Computed values

| crystal | space group | case | theory | remark | result |
|---|---|---|---|---|---|
| (110)-oriented Pt₂Mo surface | #71 | thickness t = 9.0 Å | HSE06 hybrid DFT | - | DOS near EF (about ±0.2 eV) 0.429 states/eV per atom |
| AlRuTi₄N₂ | #187 | - | DFT (PBEsol) | - | DOS near EF (about ±0.2 eV) 0.576 states/eV per atom; GH 69.34 GPa; VRH-averaged elastic modulus E 186.3 GPa; elastic stiffness coefficient c11 379.9 GPa; elastic stiffness coefficient c12 107.7 GPa; elastic stiffness coefficient c13 108.7 GPa |
| Zr2TaRh | P4/mmm | (110) surface, 9.3 Å film | HSE06 hybrid DFT | - | DOS near EF (about ±0.2 eV) 0.641 states/eV per atom |
| (100)-oriented Sn₃AuNi surface | #14 | thickness t = 13.1 Å | r2SCAN meta-GGA | doubtful | DOS near EF (about ±0.2 eV) 0.417 states/eV per atom |
| MgLa2Y | P4mm | (110) surface, 7.8 Å film | DFT (PBEsol) | - | DOS near EF (about ±0.2 eV) 1.312 states/eV per atom |
| (10-11)-oriented Mo₄Ta₃ surface | #166 | thickness t = 11.4 Å | HSE06 hybrid DFT | - | DOS near EF (about ±0.2 eV) 0.522 states/eV per atom |
| (110)-oriented Ir₄FeRu surface | #47 | thickness t = 8.7 Å | r2SCAN meta-GGA | - | DOS near EF (about ±0.2 eV) 1.065 states/eV per atom; spin polarization near the Fermi level -7.40 %; highest spin magnetic moment among all atomic sites 3.162 μB |
| (10-10)-oriented Cu₃Ag₂Co surface | #164 | thickness t = 6.9 Å | DFT (PBEsol) | - | DOS near EF (about ±0.2 eV) 0.608 states/eV per atom; spin polarization near the Fermi level -47.54 %; highest spin magnetic moment among all atomic sites 1.722 μB |
| (10-10)-oriented Al₃RhRu₂ surface | #164 | thickness t = 14.6 Å | DFT (PBEsol) | - | DOS near EF (about ±0.2 eV) 0.691 states/eV per atom |
| (010)-oriented Sn₂Au₄La₃ surface | #12 | thickness t = 4.7 Å | r2SCAN+SOC | doubtful | DOS near EF (about ±0.2 eV) 0.576 states/eV per atom |
| (110)-oriented Ni₂PtCo₃ surface | #12 | thickness t = 9.7 Å | DFT-LDA | - | DOS near EF (about ±0.2 eV) 1.464 states/eV per atom; spin polarization near the Fermi level -73.29 %; highest spin magnetic moment among all atomic sites 1.987 μB |
| (001)-oriented IrScY surface | #62 | thickness t = 17.1 Å | vdW-DF3-opt2 | - | DOS near EF (about ±0.2 eV) 0.955 states/eV per atom |
| (001)-oriented Ni₄Pd₅ surface | #71 | thickness t = 10.8 Å | r2SCAN meta-GGA | - | DOS near EF (about ±0.2 eV) 0.869 states/eV per atom; spin polarization near the Fermi level -66.04 %; highest spin magnetic moment among all atomic sites 1.160 μB |
| CoPd2Ni5 | Immm | (001) surface, 22.5 Å film | r2SCAN+rVV10 | - | DOS near EF (about ±0.2 eV) 1.011 states/eV per atom; spin polarization near the Fermi level -72.42 %; highest spin magnetic moment among all atomic sites 2.054 μB |
| LaYAu4 | P4/mmm | (110) surface, 10.6 Å film | DFT (PBEsol) | - | DOS near EF (about ±0.2 eV) 0.478 states/eV per atom |
| (001)-oriented CuAgSb surface | #129 | thickness t = 12.6 Å | HISS | doubtful | DOS near EF (about ±0.2 eV) 0.380 states/eV per atom |